Within OFR2, Cs4Zn2SnSi in Amm2 is found to have an average volume per atom of 39.0 A^3/atom.

Within DFT (LDA), Si5C2Ge3 in Cm is found to have an average volume per atom of 15.5 A^3/atom.